According to rev-vdW-DF2, an ordered monolayer of the alkyne C12H5F17 (R-C≡CH → RCC* + ½ H2, R = 1H,1H,2H,2H-perfluorodecyl) on bare Ni(111) (2.75 molecules per nm², 1 per cell) (remark: not checked against measurements; uncertain by about 0.2 μB) has a change in the ferromagnetic slab's spin magnetic moment on monolayer formation of -1.4 μB per molecule.